Computed values

* Si: the Si(001) surface with 1 Ge, 1 P and 3 H added, structure 790b6d: PBEsol net change in energy since the start -0.48 eV